Calculated properties

- Sn2 Sr1 Te3 (Immm, no. 71): DFT-PBEsol V/N 33.1 Å^3/atom
- F4 O5 Pb3 Ti2 (I4/mmm, no. 139), at 16 GPa: DFT-PBEsol V/N 11.4 Å^3/atom
- Ag1 B1 Se2 (I-42d, no. 122): PET-OMat-S (machine-learned potential) V/N 19.5 Å^3/atom
- C22H32Te4 (P-1, no. 2): rVV10 lowest q = 0 optical phonon frequency ν_opt (minus sign if imaginary) 21.62 cm^-1
- Cu2 Ge1 Sc2 Se8 Si1 (C2, no. 5): SevenNet-0+D3(BJ) (machine-learned potential) bulk elastic modulus 35 GPa
- Ca2 Co2 N3 (C2/m, no. 12), at 5 GPa: DFT-PBEsol magnetic moment per atom 0.01 μ_B/atom
- Mn1 Pd6 Ta1 (P4/mmm, no. 123): PET-OMat-S (machine-learned potential) lowest q = 0 optical phonon frequency ν_opt (minus sign if imaginary) 90.33 cm^-1
- Au2 Mo1 O4 (Fd-3m, no. 227): DFT-PBEsol (remark: without LO-TO splitting) highest Γ-point phonon frequency 793 cm^-1